Simulation summary

Calculations on Sc3AgGa2 in P4/mmm with PET-OMAD-S (machine-learned potential) yield a K0 of 82 GPa.
Calculations on Sc2BiO2 in I4/mmm with PBEsol yield a K0 of 85 GPa.
Calculations on LaNi4Ga in Cmmm with PET-OMat-S (machine-learned potential) yield a K0 of 127 GPa.
Calculations on Zn3CdSb8 in P1 with PET-OMat-S (machine-learned potential) yield a K0 of 35 GPa.
With HSE06, we obtain for Ba2Ag2AsSb in P-6m2 a K0 of 44 GPa.
Calculations on HgZn4Se3Te2 in Imm2 with PBEsol yield a K0 of 56 GPa.
Calculations on In2AlGaP2Sb2 in Cm with PET-OMAD-S (machine-learned potential) yield a K0 of 56 GPa.
Calculations on BaMg2Sb2 in Fddd with PBEsol yield a K0 of 38 GPa.